NbMoCo$_6$ in P$\bar{6}$m2, No. 187, -0.75% [0001] uniaxial strain
functional: GGA-PBE
remark: doubtful
magnetic moment per atom: 0.27 μ_B/atom

La$_4$Mn$_3$CoSi$_4$ in Pmm2, No. 25
functional: PW91
magnetic moment per atom: 0.36 μ_B/atom

hcp Ni in P63/mmc
functional: r²SCAN
magnetic moment per atom: 0.74 μ_B/atom
expt.: Ni (fcc, Fm-3m): saturation moment per atom = 0.6 μB

CoFe2O4 in Fd-3m, -1% biaxial strain in the (001) plane
functional: GGA-PBEsol
magnetic moment per atom: 0.71 μ_B/atom
expt.: unstrained CoFe2O4 (spinel, Fd-3m): saturation moment per atom = 0.529 μB (0 K)

AlCo in Pm$\bar{3}$m, No. 221, using the SiCo cell parameters
functional: LDA
magnetic moment per atom: 0.00 μ_B/atom

Sr2RuSnO6 in P4/mbm
functional: GGA-PBE
magnetic moment per atom: 0.20 μ_B/atom

BiFeO$_3$ in R3c, No. 161, ε$_{biax}$ = -0.5% in the (0001) plane
functional: WC
remark: not the ground state
magnetic moment per atom: 0.62 μ_B/atom
expt.: BiFeO3 (perovskite): saturation moment per atom = 0.01 μB (in a saturating field, 5 K, weak ferromagnetism of canted antiferromagnet, epitaxial film, SQUID magnetometry)

Ta3Mn3Sb2 in Pmm2, +2.4% biaxial strain in the (010) plane, other dimensions held
functional: GGA-PBE
magnetic moment per atom: 0.74 μ_B/atom

trigonal FeWS3Se in P3m1, #156, 1.5 GPa
functional: rev-vdW-DF2
magnetic moment per atom: 0.28 μ_B/atom

Hg$_2$V$_2$OF$_6$ in I4$_1$/amd, No. 141
functional: PBE+U
magnetic moment per atom: 0.00 μ_B/atom

CrZrCN in R3m, No. 160, using the CrTiCN cell parameters
functional: GGA-PBE
magnetic moment per atom: 0.42 μ_B/atom

Rb$_2$Fe$_3$Ge$_5$O$_{14}$ in P$\bar{1}$, No. 2
functional: PBE+U
magnetic moment per atom: 0.17 μ_B/atom